Computed values

compound; system; method; remark; log10 of the forward rate constant in s⁻¹ at 200 °C; log10 of the forward rate constant in s⁻¹ at 300 °C; log10 of the forward rate constant in s⁻¹ at 400 °C; log10 of the site-normalized backward rate constant in s⁻¹ at unit coverages, 300 °C
the reaction BOC(CH3)(CHC(CH3)(O))* → acac* + B* on Mo(110); acac: acetylacetonate; harmonic transition-state theory on optB88-vdW//rev-vdW-DF2; the same calculation in rev-vdW-DF2 missed its lab check on barriers; 1.1; 3.0; 4.4; 1.2